Computed values

| compound | space group | method | direction-averaged hole mass [mₑ] |
|---|---|---|---|
| ZnHgTl₂S₄ | P3m1 | r²SCAN+rVV10, averaged at 300 K | 0.69 |